formula  symmetry  system  method  remark  ΔE_f [eV]
MoReS₄  -  neutral point defect V(S) (next to 1 Mo and 2 Re) in a sheet, 36-atom cell, μ_i = μ_i(pure element)  DFT-LDA  -  1.10
Ta₂NbC₃  P-3m1  neutral point defect V(C) (next to 6 Ta), 24-atom cell, μ_i = μ_i(pure element)  r2SCAN meta-GGA  -  0.84
HfZrO4  P-4m2  neutral O vacancy (next to 2 Zr), 24-atom cell, from the pure elements  AM05  doubtful: it includes the strain energy of another functional's geometry  6.15
CdBe₄S₃Se₂  R3m  neutral point defect Oᵢ, 40-atom cell, μ_i = μ_i(pure element)  PBEsol+D3(BJ)  doubtful: it includes the strain energy of another functional's geometry  -0.42
GaAl₆P₇  Cm  neutral point defect V(P) (site 1 of 7), 42-atom cell, μ_i = μ_i(pure element)  DFT (PBEsol)  -  4.12
ScN  Fm-3m  neutral point defect V(Sc), supercell size: 32 atoms, chemical potential limit: N-rich  PET-MAD-S 1.6 (machine-learned potential)  -  4.32
GaB₂N₂As  Cm  neutral point defect V(N) (4-fold site), 36-atom cell, μ_i = μ_i(pure element)  DFT-LDA  -  4.40
Hf₂SnSiO₈  I-4m2  neutral point defect V(Hf) (4-fold site), 24-atom cell, μ_i = μ_i(pure element)  r2SCAN meta-GGA  doubtful: it includes the strain energy of another functional's geometry  18.60
CsKBr₂  R-3m  neutral point defect Cs(K), 28-atom cell, μ_i = μ_i(pure element)  DFT (PBE)  -  -0.03
Ga6P2AsSb3  P3m1  neutral Ga vacancy (site 6 of 6), 36-atom cell, from the pure elements  PET-OMat-S (machine-learned potential)  -  2.08
In₃Ga₂As₃Sb₂  Cm  neutral point defect V(Sb) (next to 4 In), 30-atom cell, μ_i = μ_i(pure element)  DFT-LDA  doubtful: it includes the strain energy of another functional's geometry  1.84
Zr2CN  P4/mmm  neutral Zr vacancy (next to 2 C and 4 N), 32-atom cell, from the pure elements  DFT (PBE)  -  4.94